DFT results

Compound	Space group	Case	Theory	Remark	Result
Hf$_{2}$Fe$_{2}$Zn	P4/mbm	V$_\text{Hf}^{0}$ center, 30-site supercell	PBEsol	-	density of states within about 0.4 eV of the Fermi level 0.970 states/eV per atom; spin polarisation near the Fermi level -11.91 %; largest spin moment on one atom 2.749 μB
SrCu	P6$_{3}$/mmc	-	AM05	doubtful	density of states within about 0.4 eV of the Fermi level 0.575 states/eV per atom